Computed values

Within DFT-PBEsol, an ordered alloy with B on 1 of 2 Al sites in AlN (P63mc) (wurtzite structure, neutral AlBN2 cell of symmetry Cm, B fills whole (0001) planes, in shear on (10-10) along [-12-10], other stresses relaxed) (remark: the cell distorts with no load, and only one orientation of that was followed; B has broken a bond, so the cell is no longer wurtzite) is found to have a true shear stress τ at γ = 15.8% of 6.00 GPa and a true shear stress τ at γ = 17.5% of 5.64 GPa.
InAs (indium(III) arsenide) (F-43m) (in shear on (001) along [100], other stresses relaxed) was studied in DFT (r2SCAN) (remark: past the peak, where the crystal may have given way), where its true shear stress τ at γ = 31.5% equals 2.59 GPa.